Calculated properties

At the harmonic transition-state theory on optB88-vdW//rev-vdW-DF2 level, the reaction MoH2(Cp)* → MoH(Cp)* + H* on Mo/N-terminated β-Mo2N(001) (remark: the same calculation in rev-vdW-DF2 missed its lab check on barriers) shows a log10 of the forward rate constant in s⁻¹ at 200 °C of 9.4, a log10 of the forward rate constant in s⁻¹ at 300 °C of 10.0, a log10 of the forward rate constant in s⁻¹ at 400 °C of 10.5 and a log10 of the backward rate constant in site⁻¹ s⁻¹ at 300 °C and unit coverages of 11.6. According to harmonic transition-state theory on r2SCAN+rVV10//rev-vdW-DF2, the reaction Rh(EtCp)* → Rh(cyclo[C(CHCH3)CHCHCHCH])* + H* on Rh(111) precovered with 3.0 I per nm² (1.01 nm² surface supercell) (remark: the same calculation in rev-vdW-DF2 missed its lab check on clean surfaces' barriers; the slab's lower magnetic state isn't used) has a log10 of the forward rate constant in s⁻¹ at 200 °C of 5.3, a log10 of the forward rate constant in s⁻¹ at 300 °C of 6.5, a log10 of the forward rate constant in s⁻¹ at 400 °C of 7.5 and a log10 of the backward rate constant in site⁻¹ s⁻¹ at 300 °C and unit coverages of 3.5. At the harmonic transition-state theory on optB88-vdW//rev-vdW-DF2 level, the reaction cyclo[CH(SiCl)CHCHCHCH]* → cyclo[CH(Si)CHCHCHCH]* + Cl* on Si/Ti-terminated C54-TiSi2(131) (axes a < b < c) (remark: the same calculation in rev-vdW-DF2 missed its lab check on barriers; the barrier may be too low, as DFT didn't follow the whole path) shows a log10 of the forward rate constant in s⁻¹ at 200 °C of 8.7, a log10 of the forward rate constant in s⁻¹ at 300 °C of 9.4, a log10 of the forward rate constant in s⁻¹ at 400 °C of 9.9 and a log10 of the backward rate constant in site⁻¹ s⁻¹ at 300 °C and unit coverages of -0.6. At the harmonic transition-state theory on optB88-vdW//rev-vdW-DF2 level, the surface reaction CH$_{2}$CCHC(CH$_{2}$)O_ads → CH$_{2}$CCHCCH$_{2}$_ads + O_ads on single-crystal Mo(111) (remark: the same calculation in rev-vdW-DF2 missed its lab check on barriers) shows a log10 of the forward rate constant in s⁻¹ at 200 °C of 3.9, a log10 of the forward rate constant in s⁻¹ at 300 °C of 5.6, a log10 of the forward rate constant in s⁻¹ at 400 °C of 6.7 and a log10 of the backward rate constant in site⁻¹ s⁻¹ at 300 °C and unit coverages of 0.3. According to harmonic transition-state theory on rev-vdW-DF2, the reaction NH2NH* → NH2N* + H* on Ir(211) (remark: this method missed its lab check on barriers) has a log10 of the forward rate constant in s⁻¹ at 200 °C of 3.4, a log10 of the forward rate constant in s⁻¹ at 300 °C of 5.2, a log10 of the forward rate constant in s⁻¹ at 400 °C of 6.5 and a log10 of the backward rate constant in site⁻¹ s⁻¹ at 300 °C and unit coverages of -0.6. According to harmonic transition-state theory on optB88-vdW//rev-vdW-DF2, CNH$_{2}$(a) → NH$_{2}$(a) + C(a) on the cobalt (0001) surface (remark: the same calculation in rev-vdW-DF2 missed its lab check on barriers) has a log10 of the forward rate constant in s⁻¹ at 200 °C of -4.7, a log10 of the forward rate constant in s⁻¹ at 300 °C of -1.7, a log10 of the forward rate constant in s⁻¹ at 400 °C of 0.3 and a log10 of the backward rate constant in site⁻¹ s⁻¹ at 300 °C and unit coverages of 2.2. At the harmonic transition-state theory on rev-vdW-DF2 level, the reaction AlH2(CH2CHCH2)* → AlH(CH2CHCH2)* + H* on Al/Co-terminated CoAl(110) (remark: this method missed its lab check on barriers) shows a log10 of the forward rate constant in s⁻¹ at 200 °C of 13.0, a log10 of the forward rate constant in s⁻¹ at 300 °C of 13.1, a log10 of the forward rate constant in s⁻¹ at 400 °C of 13.1, a log10 of the backward rate constant in site⁻¹ s⁻¹ at 300 °C and unit coverages of 12.5 and a reactive sticking coefficient at 300 °C (log10) of 0.0. At the harmonic transition-state theory on RPBE//rev-vdW-DF2 level, the decomposition step of surface-bound cyclic CH(CH$_{2}$CH$_{3}$)CH$_{2}$CH$_{2}$CH$_{2}$CH$_{2}$ to cyclic C(CH$_{2}$CH$_{3}$)CH$_{2}$CH$_{2}$CH$_{2}$CH$_{2}$ plus adsorbed H on Ru(10-11) (remark: the reactant is unbound in this method, so this means little) shows a log10 of the forward rate constant in s⁻¹ at 200 °C of 2.8, a log10 of the forward rate constant in s⁻¹ at 300 °C of 4.4 and a log10 of the forward rate constant in s⁻¹ at 400 °C of 5.5. At the harmonic transition-state theory on r2SCAN+rVV10//rev-vdW-DF2 level, AlH$_{2}$(CH$_{3}$)* dissociation to AlH$_{2}$* + CH$_{3}$* on RuAl(100)-Al (remark: the same calculation in rev-vdW-DF2 missed its lab check on barriers) shows a log10 of the forward rate constant in s⁻¹ at 200 °C of -2.3, a log10 of the forward rate constant in s⁻¹ at 300 °C of 0.3, a log10 of the forward rate constant in s⁻¹ at 400 °C of 2.2, a log10 of the backward rate constant in site⁻¹ s⁻¹ at 300 °C and unit coverages of 6.4 and a reactive sticking coefficient at 300 °C (log10) of 0.0. At the harmonic transition-state theory on optB88-vdW//rev-vdW-DF2 level, the reaction Ni(iPr-dad)* → Ni(CH3CH(CH3)NCHCHNC(CH3)CH3)* + H* on Al/Ni-terminated NiAl(110) (iPr-dad: 1,4-diisopropyl-1,4-diazabutadiene) (remark: the same calculation in rev-vdW-DF2 missed its lab check on barriers) shows a log10 of the forward rate constant in s⁻¹ at 200 °C of 4.1, a log10 of the forward rate constant in s⁻¹ at 300 °C of 5.4, a log10 of the forward rate constant in s⁻¹ at 400 °C of 6.3 and a log10 of the backward rate constant in site⁻¹ s⁻¹ at 300 °C and unit coverages of 5.6. According to harmonic transition-state theory on RPBE//rev-vdW-DF2, SiH* dissociation to H* + Si* over Si-terminated TaSi$_{2}$(10-12) has a log10 of the forward rate constant in s⁻¹ at 200 °C of 7.4, a log10 of the forward rate constant in s⁻¹ at 300 °C of 8.4, a log10 of the forward rate constant in s⁻¹ at 400 °C of 9.1 and a log10 of the backward rate constant in site⁻¹ s⁻¹ at 300 °C and unit coverages of 8.7. According to harmonic transition-state theory on optB88-vdW//rev-vdW-DF2, the reaction Cu(dmap)2* → Cu(CH3N(CH3)CH2CH(CH2)O)(dmap)* + H* on Al-terminated θ-CuAl2(001) precovered with 1.6 dmap per nm² (1.83 nm² cell, dmap: 1-dimethylamino-2-propoxide) (remark: the same calculation in rev-vdW-DF2 missed its lab check on clean surfaces' barriers; the layer rearranges into a higher form than its reference, and a lower one may exist; the surface itself rearranges; a lower path, on which other bonds change too, may exist; may be too fast, as any rise to the separated fragments isn't counted) has a log10 of the forward rate constant in s⁻¹ at 200 °C of -12.1, a log10 of the forward rate constant in s⁻¹ at 300 °C of -7.7 and a log10 of the forward rate constant in s⁻¹ at 400 °C of -4.6. At the harmonic transition-state theory on RPBE//rev-vdW-DF2 level, CoH* + * → Co* + H* on Si-terminated CoSi$_{2}$(111), with * a surface site shows a log10 of the forward rate constant in s⁻¹ at 200 °C of 11.5, a log10 of the forward rate constant in s⁻¹ at 300 °C of 11.8, a log10 of the forward rate constant in s⁻¹ at 400 °C of 12.0 and a log10 of the backward rate constant in site⁻¹ s⁻¹ at 300 °C and unit coverages of 10.6. According to harmonic transition-state theory on RPBE//rev-vdW-DF2, SiBr$_{3}$I* → SiBr$_{2}$I* + Br* on the Si-terminated Mo$_{3}$Si(110) surface (remark: DFT didn't follow the whole path; the reactant is unbound in this method, so this means little) has a log10 of the forward rate constant in s⁻¹ at 200 °C of 11.6, a log10 of the forward rate constant in s⁻¹ at 300 °C of 11.8 and a log10 of the forward rate constant in s⁻¹ at 400 °C of 11.9. According to harmonic transition-state theory on optB88-vdW//rev-vdW-DF2, the elementary step *Hf(NH)Cl$_{3}$ → *Hf(HCl)NCl$_{2}$ on the Hf/N-terminated (100) surface of HfN (remark: the same calculation in rev-vdW-DF2 missed its lab check on barriers; the program warned about an electronic state; probably too high; no saddle, and the path may rise further) has a log10 of the forward rate constant in s⁻¹ at 200 °C of -19.3, a log10 of the forward rate constant in s⁻¹ at 300 °C of -13.5 and a log10 of the forward rate constant in s⁻¹ at 400 °C of -9.4. At the harmonic transition-state theory on optB88-vdW//rev-vdW-DF2 level, the elementary step *Ti(NH)I$_{2}$ → *Ti(HI)NI on the N/Ti-terminated (100) surface of TiN (remark: the same calculation in rev-vdW-DF2 missed its lab check on barriers) shows a log10 of the forward rate constant in s⁻¹ at 200 °C of -15.5, a log10 of the forward rate constant in s⁻¹ at 300 °C of -10.5, a log10 of the forward rate constant in s⁻¹ at 400 °C of -6.9 and a log10 of the reverse rate constant in s⁻¹ at 300 °C of 10.7.